First-principles data

Crystal & Space group & System & Theory & Remark & Result \\
\hline
CH4 adsorbed on Ge(111), with one Cl on each top Ge atom & - & coverage 0.80 per nm², intact & r²SCAN+rVV10 & - & total Bader charge summed over the adsorbate atoms, net of nuclear charge 0.00 e; vacuum level shift ΔE_vac due to adsorption 0.00 eV \\
HfO4Zr & Pc & La-for-Zr substitution, polar orthorhombic phase, Hf and Zr in alternate (001) planes, charge +1, spin 1, about C1 symmetry, nucleus: Zr with 7 O at 2.02 to 2.28 Å, 7.23 Å from the atom with the most spin & DD-PBE0 on HSE06 geometries & a lower, rearranged state exists; the defect's images may have set the spin's place; the isotropic part lacks core polarization & b(⁹¹Zr) (axial hf coupling, A∥ = a + 2b) -0.42 MHz \\
AlRh & Pm-3m & randomly distributed substitutional Mg on Al sites, defect-to-lattice-site ratio 11.8:100, corresponding to 24% of the aluminum positions & PBEsol & - & typical d_NN(Mg–Mg) 2.96 Å; typical separation of Mg from its nearest Al neighbour 2.97 Å; typical separation of Mg from its nearest Rh neighbour 2.60 Å; typical d_NN(Al–Al) 2.99 Å; typical separation of Al from its nearest Rh neighbour 2.54 Å; typical d_NN(Rh–Rh) 2.93 Å \\
surface-bound AlHCl on aluminum-terminated Ni2Al3(10-11) & - & - & rev-vdW-DF2 & - & q_Bader(ads) -0.63 e; ΔWF on adsorption, 1.21 nm² per adsorbate 0.82 eV; largest harmonic frequency of the adsorbed species 1418 cm^-1 \\
reaction SiH3N(CH3)2* → SiH2N(CH3)2* + H* on Si-terminated IrSi(011) (axes b < a < c) precovered with 3.8 PF3 per nm² & - & simulation cell of 1.57 nm² in the surface plane & r²SCAN+rVV10//rev-vdW-DF2 & the same calculation in rev-vdW-DF2 missed its lab check on clean surfaces' barriers; the layer rearranges into a higher form than its reference, and a lower one may exist; the clean surface's value is doubtful & ΔE_TS relative to the clean surface (gas-phase reference for both) 1.20 eV \\
[Ti(H3SiO4)(H2O)5]2+ (solvent: water) & - & octahedral, doublet, ligand bound by 1 O, protonated at O ×3; ligand, in any protonation state: silicate & ωB97M-V/SMD//B3LYP-D4 with no outer waters & - & energy of the highest occupied molecular orbital -9.116 eV; lowest unoccupied molecular orbital (LUMO) energy (state may be diffuse) 0.267 eV; continuum solvation free energy ΔG_solv -979.8 kJ mol⁻¹; electric dipole moment μ (centre-of-mass origin) 22.29 D \\
Si adatom on freestanding monolayer 1T-HfS2 & - & - & r²SCAN+rVV10 + SOC & such values missed their lab check & acceptor ionization energy (0/−1) 2.20 eV; trap depth E_c − E_t (0/−1) -0.64 eV; ε(0/-1) vs. vacuum -4.44 eV \\
V_O with 2 added H near the a-HfO2/a-InGa3Zn2O8 interface & - & 0.7 angstroms inside the InGa3Zn2O8 (amorphous) from interface 1 & HSE06 & one site in one model; shallow levels aren't counted; the passivant doesn't stay bonded at the defect; includes a wider rearrangement of the stack & most stable charge state over the full E_F range of the a-InGa3Zn2O8 bandgap 4 e \\
O3 on F-terminated TiN(111), with a full F layer occupying the next N layer's sites & - & molecular adsorption, coverage 1.08 nm⁻² & rev-vdW-DF2 & not checked against measurements; an idealized termination; at best metastable, as a reacted form is lower in r2SCAN+rVV10; a bond of the surface opens & adsorption energy E_ads (negative = exothermic) -2.23 eV \\
amorphous In-Ga oxide (In:Ga = 3:1) & - & O atom (bonded to 3 In; 3.47 Å from the defect) at interstitial H (charge -1; as H on metal; nearest metals In at 1.8 Å, In at 2.3 Å, Ga at 2.4 Å, Ga at 2.6 Å and Ga at 2.9 Å) & r2SCAN & not checked against measurements; a learned potential made the glass; it may ionize in a larger cell; usually not the lowest form at this charge; without the cell's charged background, about 0.2 eV higher per unit of positive charge; with the core hole its sign may differ & O 1s binding energy shift in the initial-state approximation, relative to the O mean in the pristine film -0.64 eV; initial-state O 1s core-level shift (CLS) from the same atom's binding energy in the pristine structure -0.08 eV \\
zinc-blende AlP & - & K at an interstitial site, using elemental reference phases for the atomic chemical potentials & rev-vdW-DF2 with HSE06 band edges & a lower state may be missing; not checked against measurements & midgap formation energy 3.16 eV; most stable charge state with the Fermi level at midgap 1 e \\
the gas-phase dissociative ionization e⁻ + MnCp(CO)2(NCMe) → Mn(CO)2(NCMe)⁺ (rearranged) + Cp + 2 e⁻ & - & NCMe: acetonitrile & B2GP-PLYP-D3(BJ)//ωB97X-D3(BJ) & not checked against measurements; the double hybrid and the other functionals disagree; spin-contaminated & thermodynamic energy threshold E_thr at 0 K 10.66 eV \\
GaN(10-10) (clean surface) & - & C atom (in C6H16NSi; bonded to 3 H and C; C-C 1.53 Å) of reacted SiH3(NiPr2) (split into C6H16NSi (on Ga and N) and H (on Ga)), adsorption density 1.01 nm⁻² & HSE06 ΔSCF on r²SCAN+rVV10 geometries & its lab check passed, but had no case like this; other products may be lower & C 1s binding energy (referenced to the vacuum level of the adsorbate-free surface, calibrated to one measured line) 289.75 eV \\
RhSi & Pnma & Co solute, rich limits from the elemental reference phases or the onset of spontaneous vacancy formation, neglecting secondary compound phases & RPBE on r²SCAN geometries & the same calculation in r2SCAN missed its lab check; this route is in doubt & equilibrium E_a for Rh-vacancy-assisted diffusion from the ground-state site, Rh-rich 5.34 eV; activation energy for Rh-vacancy-mediated diffusion at equilibrium under Si-rich conditions, referenced to the most stable site 3.76 eV \\
gas-phase dissociation Co(MeCp)(chd) → Co(chd) + MeCp & - & chd: 1,3-cyclohexadiene & B2GP-PLYP-D3(BJ)//ωB97X-D3(BJ) & not checked against measurements; the double hybrid and the other functionals disagree; a ground state's spin is unsure; spin-contaminated & ΔE_diss(0 K) 5.94 eV \\
pristine β-Si3N4(10-10) & - & O atom (in C5H7O2; bonded to C, and to Si of the surface; one of 2 alike) of reacted acetylacetone (enol) (split into C5H7O2 (on Si) and H (on N)), adsorption density 0.76 nm⁻² & r²SCAN ΔSCF on r²SCAN+rVV10 geometries & not checked against measurements; other products may be lower & initial-state part of the O 1s shift (relative to O bonded to C in gaseous Hacac) 3.01 eV \\
rock-salt MgO & - & F–B defect pair (F_O–B_Mg), charge +1, spin 1/2, about Cs symmetry, nucleus: B with 3 O at 1.51 to 1.53 Å and 3 Mg at 2.53 to 2.54 Å, part of the defect and with the most spin & r²SCAN on HSE06 geometries & in a test radical the isotropic part was over 25% off the all-electron value & ¹¹B Fermi contact term A_iso 637 MHz; axial part b of the boron-11 hyperfine tensor (where A∥ = a + 2b) 37.4 MHz \\
Si_Ti in the TiN(001)–m-HfO2(010)–TiN(001) capacitor stack with 7.5 surplus O per nm² & - & site in the electrode's interface layer (interface 1), CN(N) = 5, CN(O) = 1, 9.4×10¹³ cm⁻² & r2SCAN & one site in one model; another form of the defect shifts it differently; only its sign was checked against measurements & electron barrier shift (positive for an increase in effective work function) -0.05 eV \\
baddeleyite-type HfO2 & - & Y–C defect pair (Y_Hf–C_O), charge +2, spin 1/2, on the O site with 3 Hf at a mean 2.08 Å, about C1 symmetry, nucleus: O with 1 C at 1.37 Å, 1 Hf at 2.12 Å and 1 Y at 2.29 Å, 1.37 Å from the atom with the most spin & r²SCAN on HSE06 geometries & - & ¹⁷O quadrupolar coupling constant C_Q -7.70 MHz; N↑ − N↓ in the atom's Voronoi cell 0.119 electrons \\
HfO4Si & I41/amd & interstitial Fe (Fe_i) diffusion, path: the lowest for long-range travel along one line, charge 0 & r2SCAN & the supercell may bias an open shell's anisotropy; a doubtful electronic state; it may have changed its form; not checked against measurements & activation energy for migration under -2% biaxial strain in the (001) plane 0.455 eV \\
a-InZnO (In:Zn = 2:1) & - & In atom (neighbours O at 2.09, 2.12, 2.14 and 2.19 Å; H at 2.35 Å; nearest metal Zn at 3.11 Å; 2.16 Å from the defect) at an O vacancy holding one H (charge 0; as H on metal; the missing O was bonded to 2 In and 1 Zn; nearest metals In at 2.1 Å, In at 2.2 Å, Zn at 2.8 Å, In at 3.5 Å and Zn at 3.7 Å) & r2SCAN & not checked against measurements; a learned potential made the glass; it may ionize in a larger cell; this method's Ga and In couplings were 30 to 70% too small in two measured radicals; the isotropic part lacks core polarization; this form is never the stable one in HSE06 & ¹¹⁵In Fermi contact hyperfine coupling 171 MHz; principal hyperfine parameter A_ii of ¹¹⁵In (smallest in magnitude) 165 MHz; intermediate-magnitude principal value of the ¹¹⁵In hyperfine tensor 166 MHz; principal hyperfine parameter A_ii of ¹¹⁵In (largest in magnitude) 181 MHz \\
wurtzite AlN & P63mc & Ca on Al's site next to Ge on Al's site, in its lowest form at each charge & r2SCAN & not checked against measurements & defect relaxation volume for q = 0 12.8 Å^3; dE_f/dε for biaxial strain in the (001) plane, tension positive, q = 0 -291 meV/%; dE_f/dε for uniaxial stress ∥ [100] (ε > 0 in tension, q = 0, min. over orientations) -114 meV/%; strain sensitivity of the defect formation energy under [100] uniaxial tensile stress, signed maximum over orientations (q = 0) -99 meV/% \\
reaction 1/3 [CuCl]3(g) + 1/2 H2(g) → Cu(s) + HCl(g) & - & - & optB88-vdW//rev-vdW-DF2 & this method missed its lab check, putting depositions too far uphill & electronic contribution to the reaction energy -0.17 eV; Gibbs free energy change at 200 °C for gaseous reactants and products each at 1 bar -0.23 eV; Gibbs free energy change at 300 °C for gaseous reactants and products each at 1 bar -0.25 eV; Gibbs free energy change at 400 °C for gaseous reactants and products each at 1 bar -0.26 eV \\
dangling bond of O3≡Si• type near the Si(110)/SiO2 interface & - & 4.3 Å into the amorphous SiO2 from interface 2, total charge 0, reaction: Si-H + HF → Si-F + H2 & HSE06 & one path at one site in one model; not checked against measurements & reverse reaction barrier 2.60 eV \\